a-InGaZnO4, hydroxyl's O at interstitial H (charge +1) / r²SCAN ΔSCF (remark: a learned potential made the glass; some sites aren't minima in HSE06; some sites include a lasting rearrangement of the glass) / intersite spread in the chemical shift of the O 1s photoelectron binding energy (1σ, 61 sites) 0.40 eV
a-Ga2O3, O atom (of those within 4 Å) whose 1s level changes most at an O vacancy holding one H (charge -1; with two electrons trapped on metals) / HSE06 ΔSCF on r²SCAN geometries (remark: not checked against measurements; a learned potential made the glass; some sites include a lasting rearrangement of the glass; most sites are probably less stable than at charge +1) / intersite spread in the chemical shift of the O 1s photoelectron binding energy (1σ, 12 sites) 0.59 eV